transition-state theory on rev-vdW-DF2//r²SCAN+rVV10 run on bare W(110) surface, trichloro(propyl)silane adsorbed, surface cell area 1.13 nm², p = 10 Pa (remark: this method missed its lab check on desorption) finished: log10 of the equilibrium fractional coverage by the intact molecule at 250 °C, ignoring reactions = -6.2
transition-state theory on rev-vdW-DF2//r²SCAN+rVV10 run on bare Cu(111) surface, HfCl4 adsorbed on a full inhibitor layer of butylamine (bound by BuNH2 → C4H10N* + ½ H2; 6.1 per nm²), less one molecule per cell,, surface cell area 1.48 nm², p = 10 Pa (remark: not checked against measurements; the adsorbed precursor has a lower state, perhaps behind a barrier; with estimated vibrations) finished: log10 of the equilibrium fractional coverage by the intact molecule at 250 °C, ignoring reactions = -9.4
transition-state theory on r²SCAN+rVV10 run on hydroxylated monoclinic ZrO2(-111) with 4.5 bridging OH nm⁻², tetrakis(tert-butoxo)hafnium adsorbed, surface cell area 1.33 nm², p = 10 Pa (remark: not checked against measurements; includes a rearrangement of the surface) finished: log10 of the equilibrium fractional coverage by the intact molecule at 250 °C, ignoring reactions = 0.0
transition-state theory on rev-vdW-DF2//r²SCAN+rVV10 run on amorphous Ta2O5 surface with an OH density of 4.7 nm⁻², 3-hexyne adsorbed, surface cell area 1.27 nm², p = 10 Pa (remark: not checked against measurements; one patch of a glass that a learned potential made; the slab has a lower form) finished: log10 of the equilibrium fractional coverage by the intact molecule at 250 °C, ignoring reactions = -5.3
transition-state theory on optB88-vdW//r²SCAN+rVV10 run on amorphous SiO2 with 4.1 OH per nm², bis(ethylcyclopentadienyl)ruthenium adsorbed on a full inhibitor layer of 1,2,4-triazole (bound by triazole + OH* → C2H2N3* + H2O; 3.4 per nm²), 1.45 nm² cell, gas at 10 Pa (remark: not checked against measurements; one patch of a glass that a learned potential made; the slab has a lower form; with estimated vibrations) finished: log10 of the equilibrium fractional coverage by the intact molecule at 250 °C, ignoring reactions = -5.4
transition-state theory on r²SCAN+rVV10 run on amorphous TiO2 with 4.1 OH per nm², MoO2Cl2 adsorbed, 1.46 nm² cell, gas at 10 Pa (remark: not checked against measurements; one patch of a glass that a learned potential made) finished: log10 of the equilibrium fractional coverage by the intact molecule at 250 °C, ignoring reactions = -2.1
transition-state theory on r²SCAN+rVV10 run on bare (100) face of TiN, bis(tert-butylimido)bis(dimethylamido)molybdenum adsorbed on a full inhibitor layer of ethanol (bound by EtOH → C2H5O* + ½ H2; 6.7 per nm²), surface cell area 1.78 nm², p = 10 Pa (remark: not checked against measurements; with estimated vibrations) finished: log10 of the equilibrium fractional coverage by the intact molecule at 250 °C, ignoring reactions = -10.5
transition-state theory on optB88-vdW//r²SCAN+rVV10 run on bare Pt(111) surface, tricarbonyl(1,3-cyclohexadiene)ruthenium adsorbed, surface cell area 1.07 nm², p = 10 Pa (remark: not checked against measurements; its electronic state is in doubt; the adsorbed molecule has a nearly broken bond) finished: log10 of the equilibrium fractional coverage by the intact molecule at 250 °C, ignoring reactions = 0.0
transition-state theory on ωB97M-V//r²SCAN+rVV10 run on amorphous InGaZnO4 surface with an OH density of 6.9 nm⁻², (dimethylamino)trimethylsilane adsorbed, surface cell area 1.16 nm², p = 10 Pa (remark: not checked against measurements; one patch of a glass that a learned potential made; the slab has a lower form) finished: log10 of the equilibrium fractional coverage by the intact molecule at 250 °C, ignoring reactions = -6.2
transition-state theory on optB88-vdW//r²SCAN+rVV10 run on amorphous HfO2 surface with an OH density of 6.7 nm⁻², tetrakis(dimethylamido)hafnium adsorbed on a full inhibitor layer of ethanethiol (bound by EtSH + OH* → C2H5S* + H2O; 3.3 per nm²), less one molecule per cell,, surface cell area 1.19 nm², p = 10 Pa (remark: not checked against measurements; one patch of a glass that a learned potential made; with estimated vibrations) finished: log10 of the equilibrium fractional coverage by the intact molecule at 250 °C, ignoring reactions = -1.7
transition-state theory on rev-vdW-DF2//r²SCAN+rVV10 run on bare Mo(110) surface, tetrakis(dimethylamido)hafnium adsorbed on a full inhibitor layer of aniline (bound by aniline → C6H6N* + ½ H2; 2.6 per nm²), less one molecule per cell,, surface cell area 1.54 nm², p = 10 Pa (remark: not checked against measurements; with estimated vibrations) finished: log10 of the equilibrium fractional coverage by the intact molecule at 250 °C, ignoring reactions = -7.7
transition-state theory on r²SCAN+rVV10 run on bare Ru(0001) surface, bis(ethylcyclopentadienyl)ruthenium adsorbed on a full inhibitor layer of 1-hexyne (bound by BuCCH → C6H9* + ½ H2; 6.3 per nm²), less one molecule per cell,, surface cell area 1.57 nm², p = 10 Pa (remark: not checked against measurements; with estimated vibrations) finished: log10 of the equilibrium fractional coverage by the intact molecule at 250 °C, ignoring reactions = -9.1
transition-state theory on r²SCAN+rVV10 run on bare Ge(100), with buckled dimers (p(2×2)), GeCl4 adsorbed, 1.28 nm² cell, gas at 10 Pa finished: log10 of the equilibrium fractional coverage by the intact molecule at 250 °C, ignoring reactions = -8.1
transition-state theory on optB88-vdW//r²SCAN+rVV10 run on bare TiSi2(001) in the C54 phase, MoO2Cl2 adsorbed on a full inhibitor layer of butanal (bound by butanal → C4H7O* + H*; 3.8 per nm²), surface cell area 1.57 nm², p = 10 Pa (remark: not checked against measurements; other bonds change too; the reference layer relaxed to a lower form; the slab has a lower form; with estimated vibrations) finished: log10 of the equilibrium fractional coverage by the intact molecule at 400 °C, ignoring reactions = -0.4
transition-state theory on r²SCAN+rVV10 run on amorphous Al2O3 surface with an OH density of 7.2 nm⁻², GaCl3 adsorbed, surface cell area 1.11 nm², p = 10 Pa (remark: not checked against measurements; includes a surface proton's move; one patch of a glass that a learned potential made; the slab has a lower form) finished: log10 of the equilibrium fractional coverage by the intact molecule at 250 °C, ignoring reactions = 0.0
transition-state theory on optB88-vdW//r²SCAN+rVV10 run on a-Si3N4 with an areal density of 4.3 per nm² for NH2 and 4.3 per nm² for NH, dicarbonyl(methylcyclopentadienyl)(nitrosyl)molybdenum adsorbed on a full inhibitor layer of acetic acid (bound by AcOH + NH2* → C2H3O2* + NH3; 4.3 per nm²), less one molecule per cell,, surface cell area 1.16 nm², p = 10 Pa (remark: not checked against measurements; one patch of a glass that a learned potential made; the slab has a lower form; with estimated vibrations) finished: log10 of the equilibrium fractional coverage by the intact molecule at 250 °C, ignoring reactions = -5.3